DFT results

Formula, Case, Functional, Remark, Result
ZnMe2 adsorbed on α-quartz SiO2(0001) with 9.7 geminal silanols per nm², "coverage 0.70 per nm², intact", r2SCAN+rVV10, this method missed its lab check, "adsorption energy, negative when adsorption is favourable -0.45 eV"
"HNMe2 adsorbed on diamond(100)-(2×1), with one H on each dimer atom", "adsorbed as the whole molecule, 0.99 per square nanometre", RPBE-D3//r2SCAN+rVV10, not checked against measurements, "adsorption energy, negative when adsorption is favourable -0.30 eV"
Si(OEt)4 adsorbed on bare bixbyite Y2O3(111), "adsorbed as the whole molecule, 0.52 per square nanometre", HSE06-D3//r2SCAN+rVV10, not checked against measurements, "adsorption energy, negative when adsorption is favourable -3.25 eV"
adsorbed CHCOH on Ni(111), -, RPBE//rev-vdW-DF2, the same calculation in rev-vdW-DF2 missed its lab check, "surface binding energy of the adsorbate, E_b (negative if bound) -2.34 eV; formation energy (gas-phase references: CH4, H2O, H2) 3.30 eV"
"clean c-TaN(100) substrate, distorted, after HI adsorption", "adsorbed as the whole molecule, 0.65 per square nanometre", RPBE, "the same calculation in r2SCAN+rVV10 missed its lab check; the program warned about an electronic state; the thin slab distorts; the surface is metastable, as it has a lower form; at best metastable, as a reacted form is lower in r2SCAN+rVV10", "adsorption energy, negative when adsorption is favourable -0.05 eV"
SiH2 on clean Ru(0001), "adsorbed as the whole molecule, 0.99 per square nanometre", RPBE, "the same calculation in r2SCAN+rVV10 missed its lab check; partly dissociated, with a bond stretched by over 18%; at best metastable, as a reacted form is lower in r2SCAN+rVV10", "adsorption energy, negative when adsorption is favourable -4.04 eV"
Hf(NEtMe)4 adsorbed on bare α-Al2O3(0001), "adsorbed as the whole molecule, 0.73 per square nanometre", HSE06-D3//r2SCAN+rVV10, not checked against measurements, "adsorption energy, negative when adsorption is favourable -6.43 eV"
"HfCp2Cl2 adsorbed on hydroxylated monoclinic HfO2(-111), with 2.3 terminal OH and 2.3 bridging OH per nm²", "coverage 0.76 per nm², intact", ωB97M-V//r2SCAN+rVV10, not checked against measurements, "adsorption energy, negative when adsorption is favourable -1.77 eV"
benzaldehyde adsorbed on bare β-Mo2N(001), "adsorbed as the whole molecule, 0.69 per square nanometre", r2SCAN+rVV10, "this method missed its lab check; the surface is metastable, as it has a lower form", "adsorption energy, negative when adsorption is favourable -4.13 eV"
SiMe2(NMe2)2 adsorbed on amorphous Si3N4 with 4.3 NH2 and 4.3 NH per nm², "adsorbed as the whole molecule, 0.86 per square nanometre", rev-vdW-DF2//r2SCAN+rVV10, "not checked against measurements; one small patch, and a learned potential made the glass; the surface is metastable, as it has a lower form", "adsorption energy, negative when adsorption is favourable -0.66 eV"
MoCp(CO)2(NO) adsorbed on Mo(321), -, rev-vdW-DF2, this method missed its lab check, "surface binding energy of the adsorbate, E_b (negative if bound) -6.31 eV; formation energy w.r.t. Mo(s) + CH4(g) + H2O(g) + NH3(g) + H2(g) 5.46 eV"
"SiI3OH/MoSi2(110) (tetragonal phase, Mo/Si-terminated)", -, rev-vdW-DF2, this method missed its lab check, "surface binding energy of the adsorbate, E_b (negative if bound) -3.02 eV; formation energy (gas-phase reference states: H2O, SiH4, HI, H2) -5.83 eV"
N2O adsorbed on Cl-terminated Si(100)-(2×1) with one Cl per dimer atom, "adsorbed as the whole molecule, 0.85 per square nanometre", RPBE-D3//r2SCAN+rVV10, "not checked against measurements; at best metastable, as a reacted form is lower in r2SCAN+rVV10", "adsorption energy, negative when adsorption is favourable -0.12 eV"
W(CO)6 adsorbed on bare Ta(110), "coverage 0.81 per nm², intact", r2SCAN+rVV10, "this method missed its lab check; at best metastable, as a reacted form is lower in r2SCAN+rVV10", "adsorption energy, negative when adsorption is favourable -8.72 eV"
(CH3)2NNH2 on Ir(111) with 11.6 preadsorbed F atoms per nm², 1.03 nm² of surface per periodic cell, optB88-vdW//rev-vdW-DF2, the same calculation in rev-vdW-DF2 missed its lab check on clean surfaces, "surface binding energy of the adsorbate, E_b (negative if bound) -4.02 eV; change in adsorbate binding energy from the clean surface (positive = weakened, negative = strengthened) -2.20 eV"
"O adsorbed on Ge(111):Cl, one Cl per top Ge atom", coverage of 0.80 × 10¹⁴ cm⁻², RPBE-D3//r2SCAN+rVV10, not checked against measurements; a bond of the surface opens, "adsorption energy, negative when adsorption is favourable -3.92 eV; adsorption energy relative to ½ O2 -1.03 eV"
"SiMe3F adsorbed on bare NiSi(010), in the setting Pnma, whose b is the shortest axis", "adsorbed as the whole molecule, 0.89 per square nanometre", rev-vdW-DF2, "not checked against measurements; the thin slab distorts; the surface is metastable, as it has a lower form; at best metastable, as a reacted form is lower in r2SCAN+rVV10", "adsorption energy, negative when adsorption is favourable -0.39 eV"
SiBr4(ads) on NbSi2(10-12) with Si termination, -, r2SCAN+rVV10//rev-vdW-DF2, the same calculation in rev-vdW-DF2 missed its lab check, "surface binding energy of the adsorbate, E_b (negative if bound) -0.51 eV; formation energy (gas-phase references: HBr, SiH4, H2) -3.65 eV"
SiMe3(OMe) adsorbed on bare TiN(100), "adsorbed as the whole molecule, 0.86 per square nanometre", RPA@PBEsol//r2SCAN+rVV10, not checked against measurements, "adsorption energy, negative when adsorption is favourable -0.76 eV"
AlMeCl2 adsorbed on bare W(110), "adsorbed as the whole molecule, 0.88 per square nanometre", vdW-DF2, "the same calculation in r2SCAN+rVV10 missed its lab check; counts from the monomer, though the vapour can be largely dimers; at best metastable, as a reacted form is lower in r2SCAN+rVV10", "adsorption energy, negative when adsorption is favourable -1.57 eV"
"atomic H adsorbed on fluorinated anatase TiO2(101), with 5.2 terminal F and 5.2 bridging F per nm²", coverage 0.86 per nm², RPBE-D3//r2SCAN+rVV10, "not checked against measurements; a self-trapped state could be lower; the gap nearly closes, so it's sensitive to the cell and method", "adsorption energy, negative when adsorption is favourable -2.25 eV; adsorption energy relative to ½ H2 0.04 eV"
atomic N on GaN(0001) with three OH and one H2O per four top Ga atoms, coverage of 0.95 × 10¹⁴ cm⁻², HSE06-D3//r2SCAN+rVV10, "not checked against measurements; the slab has an unscreened polarization field; the surface is metastable, as it has a lower form; at best metastable, as a reacted form is lower in r2SCAN+rVV10; a bond of the surface opens", "adsorption energy, negative when adsorption is favourable -1.07 eV; adsorption energy relative to ½ N2 3.83 eV"
MeOH adsorbed on a free monolayer of WSe2, "adsorbed as the whole molecule, 0.66 per square nanometre", r2SCAN+rVV10, not checked against measurements, "adsorption energy, negative when adsorption is favourable -0.23 eV"
SiH3F adsorbed on Ru/Si-terminated CsCl-type RuSi(110), -, r2SCAN+rVV10//rev-vdW-DF2, "the same calculation in rev-vdW-DF2 missed its lab check; some starts fell apart, so it may be short-lived", "surface binding energy of the adsorbate, E_b (negative if bound) -1.92 eV; formation energy (gas-phase references: HF, SiH4, H2) -3.07 eV"